Crystal; System; Method; Remark; net Pt loading per cycle at T = 200 °C [atoms/nm²]; net Pt loading per cycle at T = 300 °C [atoms/nm²]; net Pt loading per cycle at T = 400 °C [atoms/nm²]
thermal atomic layer deposition of Pt on Pt(111) from PtF6 and B2H6, with PtF6 dosed first; doses: 10 Pa for 2 s then 100 Pa for 10 s, with 5 s purges; a mean-field microkinetic model on RPBE//rev-vdW-DF2 (worse than guessing on published processes); "this model missed its lab check; depends on steps whose barriers are unknown; saturation is unsure, as dense layers rebuild the surface; etching; that may be false, as this functional puts deposition too far uphill; etching may be this functional's error"; -0.42; -210; -47000